Formula; Case; Method; Remark; O K-edge absorption onset shift relative to the same atom without the defect [eV]; Centre-of-gravity shift of the O K-edge absorption spectrum with respect to the same atom in the defect-free cell [eV]
a-InGaZnO4 model prepared by cooling at 270 K/ps; "O atom (neighbours Ga at 1.87 Å (which has 4 O), Ga at 2.04 Å (5 O), Zn at 2.24 Å (5 O), In at 2.25 Å (6 O), Zn at 2.48 Å (3 O); 3.72 Å from the defect) at an O vacancy (charge 0; the missing O was bonded to 1 In and 2 Zn; nearest metals Zn at 1.4 Å, In at 1.7 Å, Zn at 1.8 Å, In at 3.2 Å and Zn at 3.5 Å)"; r2SCAN with half a core hole; "such values missed their lab check; a learned potential made the glass; the structure isn't a minimum in HSE06"; -0.21; -0.04
amorphous In-Ga-O with In:Ga = 1:1; "O atom (of a hydroxyl; neighbours In at 2.18 Å (which has 6 O), In at 2.19 Å (6 O); H at 0.981 Å; 0.98 Å from the defect) at interstitial H (charge +1; as a hydroxyl; nearest metals In at 2.7 Å, In at 2.7 Å, In at 2.7 Å, Ga at 3.0 Å and In at 3.3 Å)"; LAK with a full core hole on r2SCAN geometries; "such values missed their lab check; a learned potential made the glass"; 1.77; 1.08